An O atom (neighbours Ga at 1.87 Å (which has 4 O), In at 2.16 Å (5 O), In at 2.21 Å (5 O), In at 2.36 Å (5 O); 2.32 Å from the defect) at interstitial H (charge -1; as H on metal; nearest metals In at 2.1 Å, In at 2.1 Å, Zn at 2.7 Å, Ga at 2.7 Å and In at 2.7 Å) in amorphous InGaZnO4 was studied in r2SCAN ΔSCF (remark: not checked against measurements; a learned potential made the glass; usually not the lowest form at this charge; without the cell's charged background, about 0.2 eV higher per unit of positive charge), where its O 1s chemical shift in binding energy, referenced to the average of all O sites in the defect-free film equals -0.06 eV. σ-Ta2Al (space group P4_2/mnm) was studied in RPBE//rev-vdW-DF2, where its formation energy per atom equals -0.25 eV/atom. Experiment gives it a formation enthalpy of -34.2 kJ/mol, or -0.118 eV/atom (298 K, Knudsen effusion mass spectrometry). The reaction Hf(NMe2)4 → C8H23HfN4* + H* (by C-H scission; Hf(NMe2)4 = tetrakis(dimethylamido)hafnium) at a full inhibitor layer of methanesulfonic acid (bound by MeSO3H → CH3SO3* + ½ H2; 5.7 per nm²) on bare Ru(0001) (1.57 nm² cell, gas at 10 Pa) was studied in transition-state theory on optB88-vdW//r2SCAN+rVV10 (remark: not checked against measurements; an inhibitor lifts off the surface, over an unknown barrier; includes a rearrangement of the surface; the inhibitors move aside, over an unknown barrier; with estimated vibrations), where its Arrhenius activation energy of the reaction from the adsorbed state at 250 °C equals 0.48 eV, its log10 of the rate constant from the adsorbed state in s⁻¹ at 250 °C equals 4.0 and its log10 of the reactive sticking probability at 250 °C equals -7.9. Within rev-vdW-DF2//r2SCAN+rVV10, the etch step (*O)3GeF + HF(g) → (*O)2GeF2 + *OH (HF breaking the Ge-O back bond; Ge in place of the reacting Si atom) on α-cristobalite SiO2(101) with 4.9 single silanols per nm² (1.63 nm² cell) (remark: not checked against measurements) is found to have a pre-reaction adsorption energy (negative = favorable) of -0.62 eV, a ΔE (separated reactants → product) of -0.17 eV and an E(product) − E(separated reactants) at the best site found of -0.24 eV. Within r2SCAN+rVV10, SiH4/β-Mo2N(001) (clean surface) (coverage 0.69 per nm², intact) (remark: this method missed its lab check; the surface is metastable, as it has a lower form; at best metastable, as a reacted form is lower in r2SCAN+rVV10) is found to have an E_slab+ads − E_slab − E_ads,free of -1.21 eV. the gas-phase reaction CH3NCH2 → CH2NCH2 + H was studied in optB88-vdW//PBE0-D3(BJ) (remark: not checked against measurements), where its enthalpy of reaction at 298 K equals 355.9 kJ mol⁻¹. Within optB88-vdW//r2SCAN+rVV10, the reaction [CHO2]* + MoCl5 → Cl* + [CHO2]MoCl4 at a full inhibitor layer of HCOOH (bound by HCOOH + NH2* → CHO2* + NH3; 4.3 per nm²) on a-Si3N4 surface bearing 4.3 NH2 groups and 4.3 NH groups per nm² (1.16 nm² cell) (remark: not checked against measurements; its edge-sharing tetrahedra may be unusually reactive; one patch of a glass that a learned potential made; the slab has a lower form) is found to have a saddle-point energy relative to the isolated reactants of 1.03 eV, a reaction barrier from the adsorbed state of 2.17 eV, a reaction energy to the adsorbed products, relative to the separated reactants of -0.78 eV and a reaction energy from the separated reactants to the separated products of 0.41 eV. AlHI2 adsorbed on Al/Co-terminated CoAl(110) was studied in RPBE//rev-vdW-DF2 (remark: the same calculation in rev-vdW-DF2 missed its lab check on binding energies; an adsorbate has partly split; some starts fell apart, so it may be short-lived), where its G_ads (harmonic), 10 Pa, 200 °C equals -0.79 eV, its G_ads (harmonic), 10 Pa, 300 °C equals -0.52 eV and its G_ads (harmonic), 10 Pa, 400 °C equals -0.25 eV.